Simulation summary

compound  case  functional  remark  result
InGaZnO$_{4}$ in the amorphous state  O atom (neighbours Zn at 1.96 Å (which has 5 O), Zn at 2.01 Å (4 O), In at 2.11 Å (5 O), Ga at 2.18 Å (5 O); 3.49 Å from the defect) at an O vacancy holding one H (charge 0; as H on metal; the missing O was bonded to 2 In, 1 Ga and 1 Zn; nearest metals Ga at 2.1 Å, In at 2.2 Å, Zn at 2.3 Å, In at 2.3 Å and Zn at 3.3 Å)  HSE06 on r2SCAN geometries  not checked against measurements; a learned potential made the glass; the structure isn't a minimum in HSE06; it may ionize in a larger cell; this form is never the stable one in HSE06  A$_{iso}$(¹⁷O) -82.0 MHz; oxygen-17 principal hyperfine parameter A of smallest magnitude -70.0 MHz; intermediate-magnitude ¹⁷O A-tensor principal component -70.0 MHz; largest-magnitude ¹⁷O A-tensor principal component -107 MHz
α-cristobalite SiO$_{2}$ (101) with silanol number α$_{OH}$ = 4.9 nm⁻² (single silanols)  O atom (in C2H8GaHfO3; bonded to H and Hf; accepting an H bond from O) of the adsorbed product of the step Hf-O-H* + GaMe3 → Hf-O-GaMe2* + CH4 (earlier: HfCl4 binds at O-H and loses Cl as HCl, then H2O replaces the grafted group's Cl with OH, releasing HCl (three times)), coverage = 0.61/nm2  HSE06 ΔSCF on r2SCAN+rVV10 geometries  its lab check passed, but had no case like this; the product may have lower forms  E$_{B}$(O 1s) (adsorbate-free surface E$_{vac}$ = 0, calibrated to one experimental line) 537.73 eV; XPS chemical shift of O 1s from the substrate component -0.22 eV